Within DFT-r2SCAN, an As interstitial (Asᵢ) in rhombohedral AlLaO₃ (R-3c) (remark: the guest may have taken a host atom's site) is found to have a nearest-neighbour distance dNN of As (neighbour: O), charge +5 of 1.75 Å and a nearest-neighbour distance dNN of As (neighbour: Al), charge -3 of 2.21 Å.
SiH₃N(CH₃)₂* → SiH₂N(CH₃)₂* + H* on Ta-precovered, Si-terminated TaSi₂(10-12) (17.7 Ta/nm²) (surface cell area 1.53 nm²) was studied in harmonic transition-state theory on r²SCAN+rVV10//rev-vdW-DF2 (remark: the same calculation in rev-vdW-DF2 missed its lab check on clean surfaces' barriers; the layer has a lower arrangement that the search missed; may be too fast, as any rise to the separated fragments isn't counted), where its log₁₀ of the surface reaction probability per collision from the gas phase at 300 °C equals 0.0.
Within DFT-HSE06, the Sn-Ca pair (SnHf–CaHf) in monoclinic HfO₂ (P2₁/c) (charge -1, spin 1/2, about C1 symmetry, nucleus: Ca with 7 O at 2.19 to 2.44 Å, part of the defect, 2.44 Å from the atom with the most spin) (remark: this charge is never the stable one; the isotropic part lacks core polarization) is found to have an isotropic ⁴³Ca hyperfine coupling a of -6.09 MHz and an anisotropic ⁴³Ca hyperfine constant b (A∥ = a + 2b) of -1.50 MHz.
the sublimation Ga2(CH2SiMe3)4(OiPr)2(s) → Ga2(CH2SiMe3)4(OiPr)2(g) (CH2SiMe3 has SMILES C[Si](C)(C)[CH2-]) (molecular solid in P-1, primitive cell of 2 formula units, assumed to pack like the corresponding indium compound) was studied in r²SCAN-D4//rev-vdW-DF2 (remark: the same calculation in rev-vdW-DF2 missed its lab check on differences between like compounds), where its static-lattice sublimation energy equals 141.6 kJ mol⁻¹, its sublimation enthalpy at 298 K from the static energy with a −2RT correction equals 136.6 kJ mol⁻¹ and its D4 vdW part of the vibrationless sublimation energy equals 106.3 kJ mol⁻¹.
Within DFT-HSE06, Co on Al's site in alpha-Al2O3 (R-3c) (net spin 2 μB at charge 0 and 3 μB at charge -1, in a metastable form at charge 0) (remark: a lower electronic state was found) is found to have a (0/-1) level relative to the valence band maximum of 2.61 eV and a (0/-1) level's depth below the conduction band minimum of 5.50 eV.
Within r²SCAN+rVV10, the reaction 1/2 I2(g) → I(surface) on Ge(100) slab with I surface coverage of 12.5 atoms per square nanometre, built from the bare p(2×2) surface with buckled dimers (1.28 nm² surface cell) (remark: this method missed its lab check on metals; a lower structure may exist; a rebuilt layer, which a real surface needn't reach) is found to have an integral reaction energy at this coverage, averaged from zero coverage of -1.00 eV and an avg. reaction energy, initial coverage 9.4 nm⁻², final coverage as stated of -0.53 eV.
The Ga-B pair (GaSi–BSi) in low quartz (O₂Si) (most stable configuration of each charge state) was studied in DFT-HSE06 (remark: the supercell may bias an open shell's anisotropy; not checked against measurements), where its min eig(Pij), elastic dipole tensor, q = -1, EF − E_VBM = 0 (positive for expansion) equals -4.7 eV, its intermediate principal value of the elastic dipole tensor (positive = expansive) for charge state -1, Fermi level at the VBM equals -0.8 eV and its P1 in the -1 charge state for EF = Ev (elastic dipole principal values ordered P1 ≥ P2 ≥ P3, positive for dilatation of the crystal) equals 2.9 eV.
the gas-phase dissociative electron attachment e⁻ + Hf(OMe)4(SMe2) → Hf(OMe)3(SMe2)⁻ (as loosely held pieces) + OCH3 was studied in B2GP-PLYP-D3(BJ)//ωB97X-D3(BJ) (remark: not checked against measurements), where its thermochemical threshold at 0 K equals 4.99 eV.
Sb on a lattice site (SbW) in W (Im-3m) was studied in RPBE on r²SCAN geometries (remark: not checked against measurements), where its Sb defect formation energy (reference: elemental bulk Sb) equals 2.13 eV.
Interstitial Ag in alpha-AlF3 (R-3c) was studied in DD-RSH-CAM (remark: a lower state may be missing; the carriers may be the host's own; a charge may not be stable; this method missed its lab check on levels), where its zero-phonon transition energy for electron capture by the q = +2 defect equals 11.55 eV, its structural relaxation energy after a defect of charge +2 captures an electron equals 1.82 eV, its avg. phonon energy (e⁻ capture at q = +2) equals 67 meV, its Huang–Rhys factor S (lower bound, electron capture, q = +2) equals 27.1, its classical ΔEb for nonradiative electron capture at charge +2 equals 13.03 eV and its luminescence peak if a centre of charge +2 captures an electron radiatively equals 9.73 eV.
Within r²SCAN molecular dynamics, a recoil event initiated on the oxygen sublattice of GaInO₄Zn (layered, Ga/Zn-ordered structure, axes b < a < c, bonded to 3 In and 1 Zn, 182-atom cell at 0 K, kicked along [0.54 -0.85 1], 38° from pointing at a bonded neighbour, on a line that passes 0.7 Å from the O atom 4.7 Å ahead, one trajectory after a recoil of 18.8 eV) is found to have a number of surviving Ga vacancies of 0.00, a number of surviving In vacancies of 0.00, a number of surviving O vacancies of 1, a number of surviving Zn vacancies of 0.00, a number of displaced atoms remaining (interstitial, off-site or antisite) of 1 and a number of atoms that replaced another atom of the same element of 0.00.
The etch step (*Si)2(*SiCl)Si• + Cl2(g) → (*Si)2(*SiCl)SiCl + Cl(g) (the dangling bond taking Cl from Cl2) on Si(100)-(2×1):Cl with one Cl per dimer atom (1.18 nm² surface cell) was studied in RPBE//r²SCAN+rVV10 (remark: r2SCAN+rVV10 missed its lab check on barriers; a higher saddle may lie on the way; semilocal DFT tends to lower or remove radicals' barriers; without the halogen atom's spin-orbit coupling), where its transition-state energy relative to the separated reactants equals 0.51 eV.
Within harmonic transition-state theory on rev-vdW-DF2, the reaction TiCpCl3* + H* → TiCl3* + CpH* on Al-terminated Al3Ti(110) precovered with 17.1 H per nm² (surface cell area 1.4 nm²) (remark: this method missed its lab check on clean surfaces' barriers; the layer rearranges into a higher form than its reference, and a lower one may exist; the barrier may be too high, as the path starts above the reactants' lowest state; the search may have missed a lower arrangement of the layer; a lower path, on which other bonds change too, may exist; the path may rise further; only an estimate, as no saddle converged; may be too fast, as any rise to the separated fragments isn't counted) is found to have a log10 k_fwd (s⁻¹ per site, unit coverages) at 200 °C of -22.3, a log10 k_fwd (s⁻¹ per site, unit coverages) at 300 °C of -16.0 and a log10 k_fwd (s⁻¹ per site, unit coverages) at 400 °C of -11.5.
Within DFT-r2SCAN, Te replacing O (TeO) in wurtzite OZn (P6₃mc) (spin-polarized, total moment 0 μB at charge state +6 and 1 μB at charge state +5) (remark: the same atoms are lower as another defect; it has rearranged away from the named sites; one charge is never the lowest (negative U); an unsure charge correction; this method missed its lab check) is found to have a (+6/+5) level relative to the valence band maximum of 0.13 eV and a (+6/+5) level's depth below the conduction band minimum of 1.13 eV.
Within HSE06 on r²SCAN geometries, an H atom (neighbours In at 1.79 Å (which has 5 O); nearest O at 2.58 and 2.81 Å; H at 2.29 Å) at an O vacancy holding two H (charge 0; as two H on metals; the missing O was bonded to 3 In; nearest metals In at 2.2 Å, In at 2.3 Å, In at 2.4 Å, In at 3.2 Å and In at 3.2 Å) in In₂O₃ with an amorphous structure (remark: such values missed their lab check, which had only other elements; a learned potential made the glass) is found to have a ²H quadrupole coupling C_Q (eQV_zz/h) of 0.053 MHz and a quadrupolar asymmetry parameter ηQ of 0.17.
Within CCSD(T)//ωB97X-D3(BJ), the gas-phase ion-pair formation e⁻ + WF5(NH2) → WF5⁺ + NH2⁻ + e⁻ (remark: not checked against measurements) is found to have a thermochemical threshold at 0 K of 11.76 eV.